Calculated properties

At the HSE06 level, tetragonal Mn₃AgN (P4̄m2) shows an enthalpy of formation of -0.22 eV atom⁻¹. According to GGA-PBEsol, CsRhS2 (R-3m) (remark: doubtful) has an εs of 14.0. According to PET-OMAD-S (machine-learned potential), PdTeSe4 (P2/m) has an arithmetic mean of the Voigt and Reuss shear moduli of 16.61 GPa, an E_VRH of 41.75 GPa, a largest normal-mode wavenumber at the simulation cell's Brillouin-zone center of 206.8 cm^-1, a νH of 0.257, a longitudinal wave speed cL in a polycrystal of 2.720 km/s and a polycrystalline transverse sound velocity of 1.556 km/s. At the RS-DDH level, AgTlSiSe4 (I-4) shows a computed minimum direct band gap of 1.297 eV. At the HSE06 level, monoclinic Ga₃AlAsN₃ (Pm) shows an electronic density of states near the Fermi level (within about 0.2 eV) of 0.047 states/eV per atom. According to r²SCAN, γ-TaNO (-2.4% (100) biaxial strain) has a first-shell N bond distance (max.) of 2.225 angstrom and a (100) out-of-plane strain of 2.658 %. According to r²SCAN, TiNb (Pm-3m) has a V/N of 17.3 A^3/atom. At the r²SCAN level, tetragonal Zn₂Cu (P4/nmm) (in the Ag₂Cu lattice) (remark: without LO-TO splitting) shows an ω_max(Γ) of 168 cm^-1.